Calculated properties

* sphalerite-type CdSe, -0.8% [001] uniaxial strain: PW91 calculated minimum direct band gap 0.457 eV; vs lab value: unstrained CdSe (zincblende, F-43m): band gap 1.7 eV (300 K)